Computed values

At the CCSD(T) with measured sublimation enthalpies level, the overall Mo(s) deposition reaction from Mo(C<sub>6</sub>H<sub>6</sub>)<sub>2</sub>(g) and 6 NH<sub>3</sub>(g), releasing C<sub>6</sub>H<sub>6</sub>(g), 6 HCN(g) and 9 H<sub>2</sub>(g) shows an enthalpy of reaction at 298 K of 8.49 eV.